DFT results

| compound | space group | method | enthalpy of formation [eV per atom] |
|---|---|---|---|
| cubic ScAlRh₂ | Fm3̄m | RPA@r²SCAN | -1.11 |
| monoclinic ordered ZnS₀.₂₅Te₀.₇₅ | C2/m | PET-OMat-S (machine-learned potential) | -0.23 |